Computed values

Crystal & Space group & Method & me* [m0] \\
\hline
HfMg2SiO6 & R3 & LDA & 0.56 \\